First-principles data

crystal, space group, theory, calculated Eg^dir [eV]
TaSbO5, "Cc, #9", DFT-HSE06, 4.14
melilite-type strontium magnesium disilicate, -, DFT-HSE06, 6.62